First-principles data

We ran RPBE//r2SCAN+rVV10 on the etch step (*Si)GeHF2 + H2O(g) → *SiH + GeHF2(OH)(g) (H2O breaking the last Ge-Si back bond) on Si(111) terminated with one H per outermost Si atom (periodic surface cell, 1.15 nm² in area) (remark: not checked against measurements) and found that its adsorption energy of the reactant in the initial state, negative when bound is 0.13 eV, its E_rxn, isolated reactants to isolated products is -0.04 eV, its energy of reaction from the isolated reactants to the adsorbed products, without desorption is 0.11 eV and its energy change on desorption of the gaseous product is -0.15 eV. We ran HSE06-D3(BJ)//r2SCAN+rVV10 with a ωB97M-V cluster correction on the etch step (*Ge)2GeCl2 + HCl(g) → (*Ge)GeCl3 + *GeH (HCl breaking the Ge-Ge back bond; once the site has reacted with 1 Cl2) on Si0.5Ge0.5(100)-(2×1), with one Cl on each dimer atom (at a site where one Ge atom starts bonded to Cl at 2.14, Cl at 2.25, Ge at 2.43, Ge at 2.53 Å, 1.22 nm² cell) (remark: not checked against measurements; includes the strain of a crowded layer; one random arrangement of the alloy) and found that its adsorption energy of the reactant in the initial state, negative when bound is -0.26 eV and its reaction energy ΔE_r from the isolated reactants to the product is -0.76 eV. When the reaction SiCl2(g) → SiCl2* (addition to dangling bonds; the Si atom bridges the two sites) at an atom of a step's edge and a top atom bonded to it (bare Si and bare C) on otherwise H-covered 4H-SiC(000-1) with bilayer steps (2.62 nm² cell) is calculated with rev-vdW-DF2//r2SCAN+rVV10 (remark: not checked against measurements; one of the step's bonds has already formed), the ΔE_ads before reaction (negative if bound) is -1.68 eV. When the reaction CH3(g) + H* → CH4(g) (abstraction by a radical) at a surface C atom on H-covered diamond(001)-2×1 (1.01 nm² cell) is calculated with r2SCAN+rVV10 (remark: not checked against measurements), the ΔE_ads before reaction (negative if bound) is -0.12 eV, the energy of reaction between isolated reactants and isolated products is -0.11 eV, the energy of reaction from isolated reactants to adsorbed products, before any product desorbs is -0.24 eV and the ΔE_des of the gaseous product is 0.14 eV. When the etch step Cl2(g) → Cl (on 1 Al and 1 N) + Cl (on 1 Al) (Cl2 breaking its Cl-Cl bond) on clean AlN(10-10) (periodic surface cell, 0.93 nm² in area) is calculated with RPBE//r2SCAN+rVV10 (remark: not checked against measurements), the adsorption energy of the reactant in the initial state, negative when bound is -0.78 eV and the reaction energy ΔE_r from the isolated reactants to the product is -2.27 eV. When the reaction O-AlEt2* + NH2 → O-AlEt(CH2CH2)* + NH3 (hydrogen abstraction by a radical; following O-H* + AlEt3 → O-AlEt2* + C2H6; the grafted Al is bonded to one O and one OH of the surface) on α-cristobalite SiO2(101) slab with 4.9 single Si–OH groups per square nanometer of surface (simulation box cross-sectional area: 1.63 nm2) is calculated with rev-vdW-DF2//r2SCAN+rVV10 (remark: not checked against measurements; no other adsorption site was searched), the pre-reaction adsorption energy (negative = energetically favorable) is -0.57 eV. We ran RPBE//r2SCAN+rVV10 on the ligand transfer F* + AlCl(CH3)2 → CH3* + AlFCl(CH3), which hands CH3 to a top Li atom (originally bonded to 5 F) on LiF(100) facet (periodic surface cell, 1.18 nm² in area) (remark: not checked against measurements) and found that its adsorption energy of the reactant in the initial state, negative when bound is -0.46 eV, its E_rxn, isolated reactants to isolated products is 1.71 eV, its energy of reaction from the isolated reactants to the adsorbed products, without desorption is 1.04 eV and its energy change on desorption of the gaseous product is 0.67 eV. When the reaction GeH4(g) → GeH3* + H* (dissociative adsorption; GeH3 goes to the Ga rest atom and H to the Ga adatom) at an adatom and the nearest rest atom (bare Ga and bare Ga) on clean Ga-adatom GaN(0001)-(2×2) surface (slab model with a 1.05 nm² lateral cell) is calculated with r2SCAN+rVV10 (remark: not checked against measurements), the ΔE_ads before reaction (negative if bound) is -0.58 eV and the overall reaction energy, from the separated reactants to the product is -1.70 eV.